α-cristobalite SiO2(101) with a single-silanol density of 4.9 nm⁻², band of the C-C stretch of CH2 bonded to two C (mixed with the rock of CH2 bonded to two C; the 2nd highest in wavenumber of 4 such; one mode per cell) at the reacting site after the step O-H* + Ir(EtCp)(cod) → O-Ir(cod)* + EtCpH (cod = 1,5-cyclooctadiene), A_cell = 1.6 nm² by DFT (PBEsol) (remark: another conformer than in r2SCAN+rVV10; the product may have lower forms) => average bond length for the stretching mode 1.526 Å